Computed values

Crystal  Case  Functional  Remark  Parent bulk phase energy with the monoclinic (P21/c) bulk set to zero [meV per cation]
isolated slab with 6 metal-atom layers built from bulk ferroelectric Pca21 Hf0.5Zr0.5O2 in the (001) orientation  polar axis c, Hf and Zr in alternate planes, with 1 HCl taken up on each face per 26 Å² cell, faces named by its polarization as cut  one-shot HSE06 on r2SCAN+rVV10 orbitals and geometries  not checked against measurements  66.7
a free-standing (011) film of 8 cation layers cut from polar orthorhombic (Pca21) ZrO2  polar axis c, with 2 × (O replaced by 2 F) on each face per 38 Å² cell  r2SCAN on r2SCAN+rVV10 geometries  not checked against measurements  50.0
unsupported (110) nanosheet comprising 6 cationic layers of t-HfO2 (P42/nmc)  indexed on a 3.6 × 3.6 × 5.2 Å cell, with 2 × (O replaced by NH) on each face per 26 Å² cell  HSE06 on r2SCAN+rVV10 geometries  not checked against measurements  154.7